Simulation summary

formula & space group & system & experiment & functional & remark & formation energy per atom [eV atom⁻¹] \\
\hline
cubic perovskite SrFeO3 & Pm-3m & spins ferromagnetic & - & revTPSS & doubtful: it includes the strain energy of another functional's geometry & -2.03 \\
TiOsSb & #157 & - & - & PBEsol & - & -0.21 \\
W3Mo5 & #12 & - & - & PET-OMAD-S (machine-learned potential) & - & 0.00 \\
CoNiSi4 & #166 & - & - & r2SCAN & doubtful: it includes the strain energy of another functional's geometry & -0.41 \\
SnPtS2Se2 & #164 & - & - & PBE & doubtful: it includes the strain energy of another functional's geometry & -0.33 \\
NaCrV2O7 & #13 & - & - & PBE+U & - & -2.33 \\
YSc3GaN5 & I4mm & - & - & MACE-MPA-0 (machine-learned potential) & - & -1.44 \\
Mg4PdO6 & #167 & - & - & r2SCAN & - & -2.11 \\
Ag2NiSn & #129 & - & - & PET-OMat-S (machine-learned potential) & - & -0.03 \\
NiAs-type SnCu & P63/mmc & - & - & rVV10 & - & -0.01 \\
InBNSb & #160 & - & - & PBEsol & - & 0.09 \\
Pd3Al & Pm-3m & - & - & r2SCAN & doubtful: it includes the strain energy of another functional's geometry & -0.61 \\
KLaHf2O6 & Fm-3m & - & - & PBE & - & -3.22 \\
ZrNiGe2 & #26 & - & - & PBEsol & - & -0.41 \\
Mn6ZnGeC2 & #123 & - & - & LAK & doubtful: it includes the strain energy of another functional's geometry & 0.34 \\
Mo2S3Te & #187 & P3m1 ordering, 15% unlike pairs & - & MACE-MPA-0+D3(BJ) (machine-learned potential) & - & -0.76 \\
Ru4GeSi3 & #146 & - & - & r²SCAN+rVV10 & doubtful: it includes the strain energy of another functional's geometry & -0.55 \\
36R-ZnS & - & - & ZnS (phase not stated): formation enthalpy = -1.0674 eV/atom (298.15 K) & r2SCAN & - & -0.98 \\
AgCuSn2 & P4mm & - & - & LDA & - & 0.13 \\
ZrMoN2 & #166 & - & - & PBE & doubtful: it includes the strain energy of another functional's geometry & -1.12 \\
In5GaSbAs5 & #156 & - & - & MACE-MPA-0 (machine-learned potential) & - & -0.23 \\
Na2SeO & #187 & - & - & PBE & - & -0.81 \\
Sn2ZrHfO6 & #123 & - & - & PBE & - & -2.33 \\
CoNi3Sn4 & #146 & - & - & r2SCAN & doubtful: it includes the strain energy of another functional's geometry & 0.07 \\
MoGeSi & #107 & - & - & LAK & doubtful: it includes the strain energy of another functional's geometry & -0.18 \\
Nb2VW3 & Cmmm & - & - & SevenNet-0 (machine-learned potential) & - & -0.16 \\
Li2Sr3V4O13 & I4/mmm & - & - & PBE+U & - & -2.72 \\
WNbS2Te2 & #187 & - & - & r2SCAN & doubtful: it includes the strain energy of another functional's geometry & -0.54 \\
CaSbCl & Fmmm & - & - & LDA & - & -1.46 \\
HgZn3O4 & #156 & - & - & MACE-MPA-0 (machine-learned potential) & - & -1.22 \\
TiSi2O6 & #15 & - & - & MACE-MPA-0 (machine-learned potential) & - & -3.01 \\
RhHgPb4 & #97 & - & - & SevenNet-0 (machine-learned potential) & - & 0.02 \\